With r2SCAN, we obtain for YMg2Ag2 in No. 164 a 450 nm reflectance of 52 %, a 550 nm reflectance of 56 %, a 633 nm reflectance of 58 % and a 650 nm reflectance of 58 %. With r2SCAN, we obtain for CaIr2In5 in No. 71 a 450 nm reflectance of 50 %, a 550 nm reflectance of 57 %, a 633 nm reflectance of 56 % and a 650 nm reflectance of 55 %.